Simulation summary

| formula | space group | system | functional | result |
|---|---|---|---|---|
| Ba2ThSb2O | Immm | (001) surface | r²SCAN+rVV10 | work function 2.0 eV |
| K2TlIn3O6 | C2/m | (131) surface | r²SCAN | surface energy 0.5 J/m2 |
| Cr2FeC2 | Cmcm | - | r²SCAN | largest atomic moment 1.94 μB; magnetisation 0.00 T; size of the spin polarisation at Fermi level 0.00 %; lead of parallel spins over the best other order -36 meV per magnetic atom |
| MgB2C2 | Pnnm | - | HSE06 | calculated least direct gap 2.59 eV; density 2.53 g/cm³ |